According to r2SCAN, O2 Te1 Th2 (I4/mmm, no. 139) has a mass per unit volume of 9.96 g/cm³, a crystal binding energy relative to isolated atoms of 6.86 eV atom⁻¹ and an electronic density of states at the Fermi level N(E_F) of 0.60 per eV per atom.